First-principles data

| Compound | Space group | System | Functional | Remark | Result |
|---|---|---|---|---|---|
| Nb2VWC3 | R3m | - | PET-MAD-S 1.6 (machine-learned potential) | - | elastic stiffness coefficient c44 50.58 GPa; polycrystalline Poisson's ratio ν (Hill average) 0.339; aggregate compressional wave velocity VP 6.120 km/s; transverse acoustic velocity vT in polycrystalline form 3.022 km/s; elastic Debye temperature θD 445.6 K |
| Mn₃Fe₃Co₂Ni₂ | P4mm | - | PET-OMat-S (machine-learned potential) | - | enthalpy of formation 0.02 eV atom⁻¹ |
| ordered YSc₁.₅Ga₀.₅N₃ | C2/m | neutral scandium vacancy (site 2 of 2), 36-atom supercell, elemental reference states | HSE06 | doubtful: it includes the strain energy of another functional's geometry | formation energy 11.05 eV |
| NbS₃-I | P1̄ | niobium-site sodium (site 1 of 2), substituted fraction x = 1/8 | HSE06+D3(BJ) | - | calculated energy of the lowest unoccupied state relative to the highest occupied state 0.033 eV |
| Co₃Ag | P6̄m2 | (112̄0)-oriented surface, thickness t = 7.7 Å | HSE06 | doubtful | workfunction 4.14 eV |
| Y₃Ir₂NiAl₃ | P31m | neutral iridium vacancy, 27-atom supercell, elemental reference states | HSE06 | doubtful: it includes the strain energy of another functional's geometry | formation energy 1.94 eV |
| ordered CaZn₀.₅Cd₀.₅As | P2/m | - | MACE-MPA-0 (machine-learned potential) | - | B0 45 GPa |
| Ba₈Mg | I4/mmm | - | BEEF-vdW | doubtful: it includes the strain energy of another functional's geometry | enthalpy of formation 0.02 eV atom⁻¹ |
| SnGe₄Si | Cm | (010)-oriented surface, H-terminated 6.1 Å slab | GAM | doubtful: it includes the strain energy of another functional's geometry | surface energy referenced to the bulk and molecular H₂ 0.250 J m-2 |
| Ca3ZnO | R-3m | Al substituting for Zn, 1 in 7 | HSE06 | - | energy of substitution -0.40 eV |
| ordered PtSSe₀.₇₅Te₀.₂₅ | P3m1 | neutral hydrogen in an interstitial position, 36-atom supercell, elemental reference states | PET-MAD-S 1.6 (machine-learned potential) | doubtful: it includes the strain energy of another functional's geometry | formation energy 0.38 eV |
| BaCrP2O7 | P-1 | Ga substituting for Cr, 1 in 4 | DD-RSH-CAM | - | calculated largest energy gap near the Fermi level 3.446 eV; calculated energy of the lowest unoccupied state relative to the highest occupied state 3.446 eV; net spin magnetisation per cell 13 μB; highest spin magnetic moment among all atomic sites 3.427 μB |
| Zr₅Ge₃ | Fmmm | - | r2SCAN+SOC | - | density of states within about 0.4 eV of the Fermi energy 0.859 states/eV per atom |
| Ti₄FeZn | P4/mmm | (110)-oriented surface, thickness t = 8.3 Å | r2SCAN | doubtful: it includes the strain energy of another functional's geometry | surface energy γ 2.04 J m-2 |
| CaNiAl | Pbcm | (010)-oriented surface, thickness t = 15.0 Å | vdW-DF2 | - | density of states within about 0.2 eV of the Fermi energy 0.569 states/eV per atom |
| ordered Ba₀.₅Ca₀.₅GaSi | P6₃/mmc | neutral gallium-on-silicon antisite, 36-atom supercell, elemental reference states | HSE06 | doubtful: it includes the strain energy of another functional's geometry | formation energy -0.18 eV |
| Mn₂Fe₂CoPd₂Ni | Fmmm | - | LDA | - | density of states within about 0.4 eV of the Fermi energy 1.424 states/eV per atom; spin polarization ratio near the Fermi energy -9.39 %; highest spin magnetic moment among all atomic sites 2.982 μB |
| ordered Cd₀.₆Hg₀.₄Se | Imm2 | - | HSE06 | - | calculated band gap 0.73 eV |
| TaPt₂ | Immm | (001)-oriented surface, thickness t = 12.7 Å | r2SCAN+SOC | - | workfunction 5.26 eV |
| YCo₂Ge₂ | I4/mmm | - | r2SCAN+rVV10 | - | atomic volume 15.4 Å3/atom |
| CaZnSi | P6₃/mmc | neutral zinc vacancy, 54-site supercell | r2SCAN | - | density of states within about 0.4 eV of the Fermi energy 0.163 states/eV per atom |
| HfSeTe | P-3m1 | sheet, 1 layer | r2SCAN+rVV10 | doubtful: it includes the strain energy of another functional's geometry | enthalpy of formation -1.18 eV atom⁻¹ |
| Zr₃Pt₃Al₂Ga | Amm2 | - | PBEsol | - | density of states within about 0.4 eV of the Fermi energy 0.413 states/eV per atom |
| CdIn₂O₄ | I4₁/amd | indium-site niobium, substituted fraction x = 1/8 | PBEsol | doubtful | energy of substitution -1.51 eV |
| BaAgSb | I4₁md | (100)-oriented surface, thickness t = 9.4 Å | r2SCAN | - | mean nearest-neighbour distance 2.947 angstrom; slab thickness d between the centres of the outermost atoms 7.462 angstrom; closest atom–atom distance 2.619 angstrom |
| CuAl₂Se₄ | P4̄2m | selenium-site phosphorus, substituted fraction x = 1/16 | r2SCAN+SOC | doubtful: it includes the strain energy of another functional's geometry | energy of substitution 1.37 eV |
| SbBO3 | - | P substituting for Sb in a sheet, 1 in 6 | r2SCAN+D3(BJ) | doubtful | EA 2.30 eV |
| Ga₅N₂P₂Sb | R3m | (112̄0)-oriented surface, thickness t = 7.3 Å | r2SCAN+SOC | - | EA 4.32 eV |
| Ta₅VCN₅ | P3m1 | vanadium-site tin, substituted fraction x = 1/4 | r2SCAN+rVV10+SOC | doubtful: it includes the strain energy of another functional's geometry | energy of substitution 5.53 eV |
| Nb₂CrRu | P4/mmm | (110)-oriented surface, thickness t = 8.7 Å | r2SCAN | doubtful: the cells may be in different spin or electronic states, so their differences needn't come from the stated change | surface energy γ 2.81 J m-2 |
| Pd₇Cu₃ | C2/m | neutral copper vacancy (next to 2 Cu and 10 Pd), supercell of 30 atoms, under palladium-rich conditions | PET-OMat-S (machine-learned potential) | - | formation energy 1.12 eV |
| Sr₂AlNbO₆ | I4/m | neutral oxygen self-interstitial, 40-site supercell | HISS+SOC | - | calculated largest energy gap near the Fermi level 5.318 eV; calculated energy of the lowest unoccupied state relative to the highest occupied state 5.318 eV |